First-principles data

RPBE on rescaled rev-vdW-DF2 geometries predicts that subsurface interstitial B under the Al(111) surface (2.0 B atoms/nm², most stable site 2.15 to 4.3 Å deep) (remark: the same calculation in rev-vdW-DF2 missed its lab check on pure metals; reference state: a whole plane shifted sideways, so it may depend on the slab's size) has an energy relative to B on the surface of -0.16 eV.